Computed values

[transition-state theory on rev-vdW-DF2//r2SCAN+rVV10 (no better than guessing on published processes)] pair of bare Cu(111) and, as its reference, amorphous HfO2 with 6.7 OH/nm², initial uptake of (cyclopentadienyl)tris(dimethylamido)hafnium after the inhibitor methanethiol (100 Pa; a full layer wherever it stays), precursor partial pressure 10 Pa (remark: this method missed its lab check on sticking probabilities; first steps on ideal surfaces, not a film's selectivity; one patch of a glass that a learned potential made; the limits are for a further step that takes 1 s or no time; this approach missed its lab check on selectivity; uptake on HfO2 may be too low): lower bound on log10 of the ratio of uptake rates, Cu(111) to HfO2, at 150 °C = -16.1, orders of magnitude by which uptake on Cu(111) is faster than on HfO2 at 150 °C, upper limit = -1.9